{"formula": "bare Ni(111) surface", "case": "ordered monolayer of the phosphonic acid C11H23O3P (R-PO(OH)2 → RPO3H* + ½ H2, R = undec-10-enyl), 3.21 molecules/nm², 1 per cell", "xc": "r2SCAN+rVV10 on rev-vdW-DF2 geometries", "remark": "not checked against measurements; uncertain by about 0.2 μB", "adsorbate-induced shift in the spin moment of the FM slab [μB per molecule]": 0.1}
{"formula": "hydrogenated amorphous silicon, with 10% H (modelled as H12Si108)", "case": "reaction Si-H + H2S → Si-SH + H2 of one molecule with one Si-H bond, at one 1.5 Å bond picked as typical, with the attacked Si bonded to 1 H and 3 Si, and the leaving H to 1 Si", "xc": "PBE0-D3(BJ) on r2SCAN+rVV10 geometries", "remark": "not checked against measurements; a learned potential made the glass; other bonds change too; some cells of the glass have a lower form", "energy of the pre-reaction complex relative to the gas-phase molecule and the bare glass [eV]": -0.59}
{"formula": "the reaction CH3CCHCCH3* → CH3CCHCCH2* + H* on Al/Cu-terminated θ-CuAl2(101)", "xc": "harmonic transition-state theory on RPBE//rev-vdW-DF2", "300 °C reverse rate constant per site at unit coverages, log10(k/s⁻¹)": 5.4}
{"formula": "the aqueous oxidation of the Si-Ge bond of Si(GeH3)(OH)2-GeH3 (a cluster model of SiGe) by HO2⁻", "case": "6 further explicit waters, etchant at 1 mol/L, multistep oxidation", "xc": "r2SCAN-D4/SMD//B3LYP-D4", "remark": "this method missed its lab check", "Gibbs energy change ΔG for forming the prereaction complex from the separated reactants at 25 °C [kJ/mol]": -22.4, "ΔG of TS1 for Si-O bond formation at 25 °C with respect to the separate reactants [kJ/mol]": 19.4, "G(adduct intermediate) − G(separated reactants) at 25 °C [kJ/mol]": -11.7, "Gibbs free energy of TS2 (Ge–O bond formation, Si–Ge and O–O bond cleavage, H transfer) relative to the separated reactants at 25 °C [kJ/mol]": -15.3, "free energy of the product complex with respect to the isolated reactants at 25 °C [kJ/mol]": -466.6}